compound & case & theory & remark & final translational energy E_f of scattered Xe [eV] & final-to-initial energy ratio of scattered Xe [%] & θ_out of reflected Xe w.r.t. the surface normal [°] & θ_scat of reflected Xe (measured from the incident direction) [°] \\
\hline
bare Pt(111) surface & one impact of a neutral 6.8 eV Xe atom, 30° off normal, 0 K slab, initial line of flight 2.00 and 1.15 Å from two outermost-layer Pt atoms & r2SCAN molecular dynamics & not checked against measurements; one trajectory, not a mean & 2.86 & 42.1 & 41 & 110 \\